Computed values

| Formula | System | Method | Remark | Result |
|---|---|---|---|---|
| a regular Si atom (as a self-trapping site) near the interface of SiO2 on the polar faces of 4H-SiC (model 3) | 2.6 Å into the amorphous SiO2 from interface 1, the Si face, (0001), of 4H-SiC against SiO2, at a site bonded to 4 O, Fermi level at the VBM of 4H-SiC | hybrid DFT (HSE06) | one site in one model; not checked against measurements | formation energy referenced to the neutral as-built site, charge state 0 0.00 eV; formation energy referenced to the neutral as-built site, charge state -1 4.85 eV |
| regular O atom (as a self-trapping site) near the interface of amorphous Al2O3 on amorphous InGa3Zn2O8 | 1.9 Å into the amorphous Al2O3 from interface 2, at a site bonded to 2 Al, Fermi level at the VBM of amorphous InGa3Zn2O8 | hybrid DFT (HSE06) | one site in one model; not checked against measurements | formation energy referenced to the neutral as-built site, charge state +2 -1.62 eV; formation energy referenced to the neutral as-built site, charge state +1 -0.86 eV; formation energy referenced to the neutral as-built site, charge state 0 0.00 eV |